Computed values

Compound  Case  Functional  Remark  Energy of the transition state less that on the clean surface, both relative to the gas [eV]
reaction Ru(hfac)2(CO)2* → Ru(hfac)2(CO)* + CO* on Ru(0001) precovered with 12.6 Si per nm²  1.59 nm² cell, hfac: hexafluoroacetylacetonate  r2SCAN+rVV10//rev-vdW-DF2  the same calculation in rev-vdW-DF2 missed its lab check on clean surfaces' barriers; the layer has a lower arrangement that the search missed; the surface itself rearranges; the search may have missed a lower arrangement of the layer; it binds differently on the clean surface  3.54